Simulation summary

Within transition-state theory on rev-vdW-DF2//r2SCAN+rVV10, the reaction O-H* + Si2Cl6 → O-SiCl3* + SiHCl3 on methylated amorphous SiO2 (a model of SiOCH), with 2.8 Si-CH3 and 1.4 OH per nm² (1.45 nm² cell, gas at 10 Pa) (remark: this method missed its lab check on sticking probabilities; one patch of a glass that a learned potential made; the slab may have a lower form; with estimated vibrations) is found to have a base-10 logarithm of the unimolecular rate constant from the adsorbed state in s⁻¹ at 250 °C of -3.3.
Within transition-state theory on optB88-vdW//r2SCAN+rVV10, the reaction O-[C3H9Si]* + Hf(NMe2)4 → O-Hf(NMe2)3* + [C3H9Si]NMe2 (Hf(NMe2)4 = tetrakis(dimethylamido)hafnium) at a full inhibitor layer of (dimethylamino)trimethylsilane (bound by SiMe3(NMe2) + H* → SiC3H9* + C2H7N; 3.0 per nm²) on hydroxylated monoclinic ZrO2(-111) with 4.5 bridging OH nm⁻² (1.33 nm² surface unit cell, gas-phase pressure of 10 Pa) (remark: not checked against measurements; from a constrained structure, not a true saddle; with estimated vibrations) is found to have a base-10 logarithm of the unimolecular rate constant from the adsorbed state in s⁻¹ at 250 °C of -35.0.
The reaction Hf(NMe2)4 → HfC8H24N4(H)* (in which the surface's O-H bond parts, with what it took from the surface in brackets; Hf(NMe2)4 = tetrakis(dimethylamido)hafnium) at a full inhibitor layer of 1,3-dimethylimidazol-2-ylidene (bound by IMe + H* → C5H9N2*; 0.8 per nm²) on amorphous HfO2 surface bearing 6.7 OH groups per nm² (1.19 nm² surface unit cell, gas-phase pressure of 10 Pa) was studied in transition-state theory on ωB97M-V//r2SCAN+rVV10 (remark: not checked against measurements; crowded by its periodic images; one patch of a glass that a learned potential made; with estimated vibrations), where its base-10 logarithm of the unimolecular rate constant from the adsorbed state in s⁻¹ at 250 °C equals 5.5.
The reaction [C4H12NSi]* + Hf(NMe2)4 → NMe2* + [C4H12NSi]Hf(NMe2)3* (Hf(NMe2)4 = tetrakis(dimethylamido)hafnium) at a full inhibitor layer of bis(dimethylamino)dimethylsilane (bound by SiMe2(NMe2)2 → SiC4H12N* + C2H6N*; 1.3 per nm²) on bare C54-phase TiSi2(001) (1.57 nm² surface unit cell, gas-phase pressure of 10 Pa) was studied in transition-state theory on optB88-vdW//r2SCAN+rVV10 (remark: not checked against measurements; from a constrained structure, not a true saddle; other bonds change too; the slab has a lower form; with estimated vibrations), where its base-10 logarithm of the unimolecular rate constant from the adsorbed state in s⁻¹ at 250 °C equals -26.9.
Within transition-state theory on rev-vdW-DF2//r2SCAN+rVV10, the reaction MoCl5 → MoCl4* + Cl* at a full inhibitor layer of hexafluoroacetylacetone (enol) (bound by Hhfac + OH* → C5HO2F6* + H2O; 2.7 per nm²), less one molecule per cell, on amorphous Al2O3 surface bearing 7.2 OH groups per nm² (1.11 nm² surface unit cell, gas-phase pressure of 10 Pa) (remark: not checked against measurements; one patch of a glass that a learned potential made; the slab has a lower form; with estimated vibrations) is found to have a base-10 logarithm of the unimolecular rate constant from the adsorbed state in s⁻¹ at 400 °C of 7.1.
Within transition-state theory on optB88-vdW//r2SCAN+rVV10, the reaction [C5H9O2]* + Ru(tmm)(CO)3 → [C5H9O2]Ru(tmm)(CO)2* + CO (Ru(tmm)(CO)3 = tricarbonyl(trimethylenemethane)ruthenium) at a full inhibitor layer of pivalic acid (bound by tBuCOOH → C5H9O2* + ½ H2; 3.8 per nm²), less one molecule per cell, on clean ruthenium (0001) surface (1.57 nm² surface unit cell, gas-phase pressure of 10 Pa) (remark: not checked against measurements; from a constrained structure, not a true saddle; the products lie above the transition state; with estimated vibrations) is found to have a base-10 logarithm of the unimolecular rate constant from the adsorbed state in s⁻¹ at 250 °C of 3.2.
The reaction [C6H5N]H* + Ru(EtCp)(dmpd) → [C6H5N]Ru(EtCp)* + Hdmpd (Ru(EtCp)(dmpd) = (2,4-dimethylpentadienyl)(ethylcyclopentadienyl)ruthenium) at a full inhibitor layer of aniline (bound by aniline → C6H6N* + ½ H2; 4.5 per nm²) on clean TiN(100) (1.78 nm² surface unit cell, gas-phase pressure of 10 Pa) was studied in transition-state theory on optB88-vdW//r2SCAN+rVV10 (remark: not checked against measurements; from a constrained structure, not a true saddle; its electronic state is in doubt; with estimated vibrations), where its base-10 logarithm of the unimolecular rate constant from the adsorbed state in s⁻¹ at 250 °C equals -54.4.
The reaction HfCpCl3 → Hf(C5H5)Cl2* + Cl* (HfCpCl3 = trichloro(cyclopentadienyl)hafnium) at a full inhibitor layer of acetylacetone (enol) (bound by Hacac → C5H7O2* + ½ H2; 2.7 per nm²) on clean copper (111) surface (1.48 nm² surface unit cell, gas-phase pressure of 10 Pa) was studied in transition-state theory on optB88-vdW//r2SCAN+rVV10 (remark: not checked against measurements; a higher saddle may lie on the way; the inhibitors move aside, over an unknown barrier; with estimated vibrations), where its base-10 logarithm of the unimolecular rate constant from the adsorbed state in s⁻¹ at 250 °C equals 1.2.
The reaction GaMe3 → GaMe2* + Me* (GaMe3 = trimethylgallium) at a full inhibitor layer of aniline (bound by aniline → C6H6N* + ½ H2; 2.6 per nm²) on clean molybdenum (110) surface (1.54 nm² surface unit cell, gas-phase pressure of 10 Pa) was studied in transition-state theory on rev-vdW-DF2//r2SCAN+rVV10 (remark: not checked against measurements; an unconfirmed saddle; its electronic state is in doubt; the inhibitors move aside, over an unknown barrier; with estimated vibrations), where its base-10 logarithm of the unimolecular rate constant from the adsorbed state in s⁻¹ at 250 °C equals -9.2.
The reaction [C5H5N]H* + Ru(EtCp)2 → [C5H5N]Ru(EtCp)* + EtCpH (Ru(EtCp)2 = bis(ethylcyclopentadienyl)ruthenium) at a full inhibitor layer of pyridine (bound by pyridine + H* → C5H6N*; 1.4 per nm²), less one molecule per cell, on amorphous TiO2 surface bearing 4.1 OH groups per nm² (1.46 nm² surface unit cell, gas-phase pressure of 10 Pa) was studied in transition-state theory on rev-vdW-DF2//r2SCAN+rVV10 (remark: not checked against measurements; one patch of a glass that a learned potential made; with estimated vibrations), where its base-10 logarithm of the unimolecular rate constant from the adsorbed state in s⁻¹ at 250 °C equals -5.9.
The reaction Hf(OtBu)4 → Hf(OtBu)3* + OtBu* (Hf(OtBu)4 = tetrakis(tert-butoxo)hafnium) at a full inhibitor layer of acetic acid (bound by AcOH → C2H3O2* + ½ H2; 7.4 per nm²) on clean tungsten (110) surface (1.48 nm² surface unit cell, gas-phase pressure of 10 Pa) was studied in transition-state theory on rev-vdW-DF2//r2SCAN+rVV10 (remark: not checked against measurements; a surface atom is drawn up, over an unknown barrier; from a constrained structure, not a true saddle; the inhibitors move aside, over an unknown barrier; with estimated vibrations), where its base-10 logarithm of the unimolecular rate constant from the adsorbed state in s⁻¹ at 250 °C equals -70.8.
The reaction Ru(C6H6)(chd) → RuC12H14(H)* (in which its Ru-C bond parts, with what it took from the surface in brackets; Ru(C6H6)(chd) = (benzene)(1,3-cyclohexadiene)ruthenium) on Si(100)-(2×1), with one H on each dimer atom (1.18 nm² cell, gas at 10 Pa) was studied in transition-state theory on HSE06-D3(BJ)//r2SCAN+rVV10 (remark: r2SCAN+rVV10 missed its lab check on sticking probabilities; a lower path may exist; with estimated vibrations), where its base-10 logarithm of the unimolecular rate constant from the adsorbed state in s⁻¹ at 250 °C equals -1.0.
The reaction HfCpCl3 → Hf(C5H5)Cl2* + Cl* (HfCpCl3 = trichloro(cyclopentadienyl)hafnium) on amorphous WO3 with 4.1 × 10¹⁴ OH/cm² (model of W native oxide) (1.46 nm² surface unit cell, gas-phase pressure of 10 Pa) was studied in transition-state theory on ωB97M-V//r2SCAN+rVV10 (remark: r2SCAN+rVV10 missed its lab check on sticking probabilities; one patch of a glass that a learned potential made; with estimated vibrations), where its base-10 logarithm of the unimolecular rate constant from the adsorbed state in s⁻¹ at 250 °C equals -1.2.
The reaction [C5H7O2]* + Hf(MeCp)2Me2 → Me* + [C5H7O2]Hf(MeCp)2Me (Hf(MeCp)2Me2 = dimethylbis(methylcyclopentadienyl)hafnium) at a full inhibitor layer of acetylacetone (enol) (bound by Hacac + NH2* → C5H7O2* + NH3; 3.4 per nm²), less one molecule per cell, on a-Si3N4 slab terminated by NH2 (4.3 nm⁻²) and NH (4.3 nm⁻²) (1.16 nm² surface unit cell, gas-phase pressure of 10 Pa) was studied in transition-state theory on ωB97M-V//r2SCAN+rVV10 (remark: not checked against measurements; from a constrained structure, not a true saddle; its edge-sharing tetrahedra may be unusually reactive; one patch of a glass that a learned potential made; the slab has a lower form; with estimated vibrations), where its base-10 logarithm of the unimolecular rate constant from the adsorbed state in s⁻¹ at 250 °C equals -29.5.
The reaction O-H* + AsH3 → O-AsH2* + H2 on a-Si2N2O with mixed termination (1.7 NH2 + 3.4 OH + 3.4 NH per nm²) (1.18 nm² surface unit cell, gas-phase pressure of 10 Pa) was studied in transition-state theory on rev-vdW-DF2//r2SCAN+rVV10 (remark: this method missed its lab check on sticking probabilities; its edge-sharing tetrahedra may be unusually reactive; one patch of a glass that a learned potential made; the slab has a lower form; with estimated vibrations), where its base-10 logarithm of the unimolecular rate constant from the adsorbed state in s⁻¹ at 250 °C equals -10.1.
Within transition-state theory on rev-vdW-DF2//r2SCAN+rVV10, the reaction O-[C5H13O2Si]* + HfCl4 → O-HfCl3* + [C5H13O2Si]Cl at a full inhibitor layer of trimethoxy(propyl)silane (bound by Si(nPr)(OMe)3 + H* → SiC5H13O2* + CH4O; 1.6 per nm²), less one molecule per cell, on amorphous Ta2O5 with 4.7 OH per nm² (1.27 nm² cell, gas at 10 Pa) (remark: not checked against measurements; one patch of a glass that a learned potential made; the slab has a lower form; with estimated vibrations) is found to have a base-10 logarithm of the unimolecular rate constant from the adsorbed state in s⁻¹ at 250 °C of -11.0.